DFT results

CAM-B3LYP predicts that a tellurium atom occupying an iodine lattice site (Te_I) in Sr2OI2 (space group Ibam) (site fraction 1/12) (remark: doubtful) has a calculated largest Eg near the Fermi energy of 4.234 eV.
PBEsol gives the (110) facet of MnFe2Ni2 (space group P4/mmm) (d_slab = 3.5 Å) a DOS near EF (about ±0.2 eV) of 1.024 states/eV per atom, a DOS spin polarization near EF of -58.08 % and a maximum local spin moment of 3.690 μB.
PBEsol gives a germanium atom occupying an aluminum lattice site (Ge_Al) (next to 6 Al and 6 V) in V2Al3 (space group P4/m) (site fraction 1/18) an energy of substitution of 0.10 eV.
SOGGA predicts that Cu2ZnPbS4 (space group Pmn21) (remark: doubtful: it includes the strain energy of another functional's geometry) has a formation energy per atom of -0.33 eV atom⁻¹.